Calculated properties

Compound  Symmetry  Case  Theory  Remark  Directional harmonic mean hole mass ⟨1/m_h*⟩⁻¹ [m_e]
Na2CuAsO4  P1  -  PBEsol  doubtful  5.573
CaPb₂Te₂Se  Immm, #71  -  AK13  -  0.230
Na5AgAs2S8  Pm  -0.75% uniaxial strain along [010]  r2SCAN  doubtful  1.488
C₁₇H₂₂B₁₀  P-1, #2  -  rVV10  doubtful: the cell isn't fully relaxed  4.850